DFT results

[r2SCAN+U] KLi8CuCo5Si5O20 in Cc: shear modulus of elasticity = 39 GPa, modulus of elasticity = 100 GPa
[r²SCAN] K4IrO5 in I4: shear modulus of elasticity = 17 GPa, modulus of elasticity = 43 GPa
[r2SCAN+rVV10] AgTaMoS4 in P2/m: shear modulus of elasticity = 34 GPa, modulus of elasticity = 88 GPa
[r²SCAN] Ra2InSb2F in P4_2/mcm: shear modulus of elasticity = 18 GPa, modulus of elasticity = 45 GPa
[r²SCAN] NiPt3 in R-3m: shear modulus of elasticity = 78 GPa, modulus of elasticity = 211 GPa
[r²SCAN] Rb2Sc6Se9 in P-31m: shear modulus of elasticity = 26 GPa, modulus of elasticity = 65 GPa
[GGA-PBEsol] Hf3V2N6 in R-3m: shear modulus of elasticity = 110 GPa, modulus of elasticity = 287 GPa
[r2SCAN+rVV10] ZrTiGe2 in Pmn2_1: shear modulus of elasticity = 78 GPa, modulus of elasticity = 198 GPa